DFT results

GW (G₀W₀@r2SCAN) gives ZrTiSe2H2Br2 (space group R3m) (-2.25% biaxial strain in the (0001) plane, other dimensions held) a calculated lowest direct band-gap energy E_dir of 2.651 eV.

r2SCAN+D3(BJ) gives monoclinic C7H5F2NO (space group P21, No. 4) a calculated lowest direct band-gap energy E_dir of 4.218 eV.

HSE06 hybrid DFT predicts that cubic Cd6ZrO8 (space group Fm-3m, No. 225) (P = 2 GPa) has a calculated lowest direct band-gap energy E_dir of 1.601 eV.

HSE06 hybrid DFT gives trigonal Li2CdSTe (space group P3m1, No. 156) (under biaxial strain of +4.5% in the (0001) plane, other dimensions fixed) a calculated lowest direct band-gap energy E_dir of 2.313 eV, a reciprocal of the direction-averaged inverse hole effective mass of 0.365 mₑ, an E_strained − E_unstrained of 20.75 meV atom⁻¹ and an average in-plane stress (σxx + σyy)/2 (tensile > 0) of 3.060 GPa.

DD-RSH-CAM predicts that C13H11Br2N2Sb (space group Cm) (at 2 GPa) has a calculated lowest direct band-gap energy E_dir of 4.125 eV.

rVV10 predicts that monoclinic Zr2S2SeTe (space group Pm, No. 6) has a calculated lowest direct band-gap energy E_dir of 0.356 eV.

HSE06 hybrid DFT gives tetragonal Rb2CsNbO4 (space group I-42m, No. 121) ([001], [100] shear strain component = +4.5%) a calculated lowest direct band-gap energy E_dir of 4.983 eV.

GLLB-SC gives rhombohedral AgNCO (space group R3m, No. 160) a calculated lowest direct band-gap energy E_dir of 3.901 eV.

rev-vdW-DF2 predicts that trigonal Sn2S3Se (space group P3m1, No. 156) ((0001) biaxial strain, ε = +3%) has a calculated lowest direct band-gap energy E_dir of 0.610 eV.

GW (G₀W₀@r2SCAN) predicts that Mg2Zn4S5Te (space group P3) has a calculated lowest direct band-gap energy E_dir of 3.783 eV.

optB88-vdW predicts that B2PAs (space group I-42d) has a calculated lowest direct band-gap energy E_dir of 1.497 eV.

HSE06@PBE predicts that trigonal CdZn7O8 (space group P3m1, No. 156) has a calculated lowest direct band-gap energy E_dir of 1.692 eV.

SOGGA predicts that rhombohedral Ca4MgTe5 (space group R-3m, No. 166) (P = 1.5 GPa) has a calculated lowest direct band-gap energy E_dir of 2.218 eV.

HSE06 hybrid DFT predicts that orthorhombic SnPSe (space group Pnna, No. 52) has a calculated lowest direct band-gap energy E_dir of 2.129 eV.

rev-vdW-DF2 predicts that orthorhombic CTe2 (space group Pbcn, No. 60) has a calculated lowest direct band-gap energy E_dir of 0.719 eV.

sX-LDA gives cubic Ag3PO4 (-0.8% uniaxial strain parallel to [001]) a calculated lowest direct band-gap energy E_dir of 1.990 eV and a median energy of optical transitions of 10.18 eV.

DFT (PBEsol) predicts that half-Heusler ThRhSb has a calculated lowest direct band-gap energy E_dir of 1.211 eV.

DFT-LDA predicts that monoclinic C2P2O6S2 (space group C2/c, No. 15) (P = 6 GPa) has a calculated lowest direct band-gap energy E_dir of 1.837 eV.

WC gives monoclinic TiMnO4 (space group P21/c, No. 14) ((001) biaxial strain, ε = +2%) a calculated lowest direct band-gap energy E_dir of 0.614 eV.

evGW0@r2SCAN predicts that rhombohedral Pb3CdS2Se2 (space group R3m, No. 160) ((11-20) biaxial strain, ε = -1.5%) has a calculated lowest direct band-gap energy E_dir of 0.942 eV.

evGW0@r2SCAN predicts that AgHg2GaSe3S (space group Cm) has a calculated lowest direct band-gap energy E_dir of 0.469 eV.

HSE06 hybrid DFT gives rock-salt CdSe (remark: doubtful) a calculated lowest direct band-gap energy E_dir of 1.807 eV. In the lab, CdSe (P63mc) shows a band gap of 1.7 eV (300 K).

DSH predicts that trigonal WMoAs2Br2 (space group P3m1, No. 156) ((0001) biaxial strain, ε = -1%) has a calculated lowest direct band-gap energy E_dir of 1.389 eV.

SG4 gives tetragonal Pb3Sc2O6 (space group I4/mmm, No. 139) a calculated lowest direct band-gap energy E_dir of 1.276 eV.